DFT results

At the PET-OMat-S (machine-learned potential) level, GaB3As3Sb (Cm, monoclinic) shows a ΔEf of 0.23 eV/atom. As measured, AlP (F-43m) has a formation enthalpy of -39.8 kcal/mol (298 K). According to r²SCAN, AlP (P42/mnm, tetragonal) has a ΔEf of -0.68 eV/atom. According to PET-MAD-S 1.6 (machine-learned potential), MgZnSSe (R3m, rhombohedral) has a ΔEf of -1.26 eV/atom. At the RPA@r²SCAN level, CoB (Cmcm) shows a ΔEf of -0.23 eV/atom. At the LDA level, MgTa2Se6 (Imm2) (remark: doubtful: it includes the strain energy of another functional's geometry) shows a ΔEf of -0.60 eV/atom. According to optB88-vdW, BaSrSc2S6 (Cm, monoclinic) has a ΔEf of -2.02 eV/atom. At the r²SCAN level, MgAg2GeS4 (I-4, tetragonal) shows a ΔEf of -0.67 eV/atom. According to vdW-DF-cx, Ti3Co2Ga (P4/mmm, tetragonal) has a ΔEf of -0.44 eV/atom. At the r²SCAN+rVV10 level, SnB2O3Br2 (P31m, trigonal) shows a ΔEf of -1.52 eV/atom. According to LDA, TaPt2 (Cmcm, orthorhombic) has a ΔEf of -0.75 eV/atom. According to r²SCAN, AgLiCdO2 (C2/m, monoclinic) has a ΔEf of -1.01 eV/atom. According to r²SCAN, BaCa3Sn2Bi2 (Fmmm, orthorhombic) has a ΔEf of -0.71 eV/atom. At the PBEsol level, ZnPtNi2N (P4/mmm) shows a ΔEf of -0.06 eV/atom. At the MS-PBEl level, Si6SnC2Ge3 (Fmm2, orthorhombic) (remark: doubtful: it includes the strain energy of another functional's geometry) shows a ΔEf of 0.31 eV/atom. According to HSE06, TaIr2In (I4/mmm, tetragonal) has a ΔEf of -0.57 eV/atom. At the r²SCAN level, SnPtS2Se2 (C2/m) (remark: doubtful: it includes the strain energy of another functional's geometry) shows a ΔEf of -0.45 eV/atom. At the PET-OMAD-S (machine-learned potential) level, LuPtSi (Pnma, orthorhombic) shows a ΔEf of -1.20 eV/atom. According to BEEF-vdW, YPd3Al2 (P6/mmm, hexagonal) has a ΔEf of -0.82 eV/atom. According to r²SCAN, Cd3Sn3S2Se4 (P-3m1) has a ΔEf of -0.54 eV/atom. According to PBEsol, SnMoGe2 (Pmc21, orthorhombic) has a ΔEf of 0.25 eV/atom. According to PBEsol, PbCdSn2S4 (C2/m, monoclinic) has a ΔEf of -0.50 eV/atom. At the rVV10 level, ZnGe3O4 (Pmm2, orthorhombic) shows a ΔEf of -1.19 eV/atom. According to LDA, Zr3S3Se2Te (P3m1) (remark: doubtful: it includes the strain energy of another functional's geometry) has a ΔEf of -1.41 eV/atom. According to LDA, HfFe5 (F-43m) (remark: doubtful: it includes the strain energy of another functional's geometry) has a ΔEf of -0.10 eV/atom. According to WC, MnCuAl (P4/nmm, tetragonal) (remark: doubtful: it includes the strain energy of another functional's geometry) has a ΔEf of -0.23 eV/atom. At the r²SCAN level, BaSrBiI (R3m) shows a ΔEf of -1.59 eV/atom. At the r²SCAN level, MgV3N (Pm-3m, cubic) shows a ΔEf of -0.38 eV/atom. At the AM05 level, Ba2YS3 (P-3m1, trigonal) shows a ΔEf of -2.16 eV/atom. At the MS0 level, Mg2YAu2 (I4/mmm, tetragonal) shows a ΔEf of -0.76 eV/atom. At the HSE06 level, KO8 (I4mm) shows a ΔEf of 0.10 eV/atom. At the PBEsol level, Sr2CaPd3Si6 (C2/m, monoclinic) shows a ΔEf of -0.65 eV/atom. At the r²SCAN level, LaSe2 (C2/m) shows a ΔEf of -1.95 eV/atom.